Computed values

According to DFT (PBEsol), intermetallic BaSrMg2In6 (#21) has a longitudinal wave velocity of the polycrystalline aggregate of 3.660 km s⁻¹, a S-wave velocity of the polycrystalline material of 2.161 km s⁻¹ and a Θ_D (elastic) of 235.1 K.
At the DSH level, a Sc_Ca center in Ca2Al2O5 (calcium aluminum oxide) (#46) (on 1 of 8 sublattice sites) shows a theoretical widest DOS gap near the Fermi level E_F of 4.425 eV, a theoretical energy gap between occupied and unoccupied states of 2.454 eV, a net spin magnetization integrated over the cell of 1 μB and a largest local magnetic moment (spin contribution) of 0.450 μB.
According to r2SCAN meta-GGA, Sc2MoSi2 (scandium molybdenum silicide) (#127) has a cell volume per atom of 17.2 Å³/atom.
At the r2SCAN meta-GGA level, intermetallic FePd2Pt2 (#8) shows a K_0 of 213 GPa.
At the r²SCAN+rVV10 level, a Ni_V center in zircon-type LuVO4 (#141) (on 1 of 6 sublattice sites) shows an energy of substitution of 9.56 eV.
At the HISS level, a (101)-oriented surface of BaRh2Ge2 (barium rhodium germanide) (#139) (slab thickness = 11.8 Å) (remark: doubtful: it includes the strain energy of another functional's geometry) shows a surface formation energy of 1.33 J m-2.
At the PET-OMat-S (machine-learned potential) level, Nb4WGe3 (I4/mcm) (remark: without LO-TO splitting) shows an ω_max(Γ) of 296 cm⁻¹.
According to HSEsol, a (10-10)-oriented surface of CsNiI3 (cesium nickel iodide) (#194) (slab thickness = 20.5 Å) (remark: not the ground state) has a largest local magnetic moment (spin contribution) of 1.545 μB.
At the HSEsol level, a Cd_Ca center in CaHf3N4 (calcium hafnium nitride) (#194) (on 1 of 6 sublattice sites) shows an electronic density of states near the Fermi level (within about 0.4 eV) of 0.202 states/eV per atom.
At the DFT (PBEsol) level, intermetallic ZrPtIn (110) (#216) (slab thickness = 9.0 Å) shows an electronic density of states near the Fermi level (within about 0.2 eV) of 1.130 states/eV per atom.
At the SevenNet-0+D3(BJ) (machine-learned potential) level, Zn8Se4TeS3 (#160) shows a Θ_D (elastic) of 243.3 K.
At the DFT-LDA level, a neutral V_Cd center (site 3 of 5) in PbCd5S3Se3 (#8) (36-atom supercell) (remark: doubtful: the moment doesn't fit the electron count, so bands are partly filled on this k-mesh) shows a net spin magnetization integrated over the cell of 1.516 μB and a largest local magnetic moment (spin contribution) of 0.263 μB.
At the r2SCAN meta-GGA level, a Re_Mg center in wolframite-type MgWO4 (#13) (on 1 of 4 sublattice sites) shows a lattice parameter a of 4.662 Å, a lattice parameter b of 5.676 Å, a lattice parameter c of 4.979 Å, an average distance from the impurity site to the 6 nearest atoms of 2.030 Å and a per-atom volume change ΔV/V_0 of 0.481 %.
According to r²SCAN+rVV10, MgCd2ZnO4 (magnesium cadmium zinc oxide) (#12) has an average electron effective mass of 0.20 m0.
According to MS-PBEl, Sc3Ga2N5 (Immm) has a theoretical lowest direct band-gap energy E_dir of 1.386 eV.
According to AM05, intermetallic Au2Ag8In (001) (#12) (slab thickness = 6.2 Å) (remark: doubtful: it includes the strain energy of another functional's geometry) has a surface formation energy of 1.40 J m-2.
At the DFT (PBEsol) level, ZrMnPt2 (I4/mmm) shows a net spin moment of 0.86 Bohr magnetons per atom.
At the HSE06 hybrid DFT level, a neutral Hg_In center (next to 2 Hg and 4 Te) in In4HgTe3 (indium mercury telluride) (#13) (32-atom supercell) shows an electronic density of states near the Fermi level (within about 0.4 eV) of 0.318 states/eV per atom.
At the HSEsol level, a (010)-oriented surface of Li2PbO3 (lithium lead oxide) (#15) (slab thickness = 4.6 Å) shows a VBM depth below vacuum of 6.18 eV.
At the BEEF-vdW level, V6AlGe (vanadium aluminum germanide) (#200) shows an electronic density of states near the Fermi level (within about 0.4 eV) of 1.392 states/eV per atom, a spin polarization near the Fermi level of -5.87 % and a largest local magnetic moment (spin contribution) of 0.166 μB.
According to MGGAC, Heusler ZrNi2Ga has an electronic density of states near the Fermi level (within about 0.4 eV) of 0.705 states/eV per atom.
At the r²SCAN+D3(BJ) level, V3O7 (vanadium oxide) (#59) shows a largest local magnetic moment (spin contribution) of 0.608 μB.
At the AM05 level, a neutral V_In center (site 3 of 3) in In6AlSb7 (indium aluminum antimonide) (#44) (28-atom supercell) shows a theoretical energy gap between occupied and unoccupied states of 0.000 eV.
At the r²SCAN+rVV10 level, NiBiSe (nickel bismuth selenide) (#198) shows a heat of formation of -0.27 eV/atom.
According to MS-PBEl, a neutral V_W center in W2Si (tungsten silicide) (#140) (24-atom supercell) has an electronic density of states near the Fermi level (within about 0.4 eV) of 0.562 states/eV per atom.
At the WC level, PoSe (#123) shows a theoretical bandgap of 0.00 eV.
According to WC, a Na_Ti center in ilmenite-type ZnTiO3 (#148) (on 1 of 8 sublattice sites) (remark: doubtful: it includes the strain energy of another functional's geometry) has an energy of substitution of 10.53 eV.
At the HSE06+D3(BJ) level, a neutral V_Ba center in BaP2O4H4 (#68) (44-atom supercell, elemental reference states) (remark: doubtful: it includes the strain energy of another functional's geometry) shows an E_f of 13.20 eV.
According to MACE-MPA-0 (machine-learned potential), a neutral Cr_Zr center (site 3 of 3) in Zr6CrN7 (zirconium chromium nitride) (#166) (42-atom supercell, elemental reference states) has an E_f of 3.10 eV.
At the HSE06 hybrid DFT level, an Al_Be center in BeSnPAs (#9) (on 1 of 8 sublattice sites) (remark: doubtful: it includes the strain energy of another functional's geometry) shows an energy of substitution of 0.63 eV.
At the r2SCAN meta-GGA level, intermetallic LaNb2Al4 (#139) shows an electronic density of states near the Fermi level (within about 0.4 eV) of 0.680 states/eV per atom.
At the HSE06 hybrid DFT level, the (11-20) surface of SnGe4S2Te3 (R3m) (6.1 Å film) shows a VBM depth below vacuum of 5.24 eV.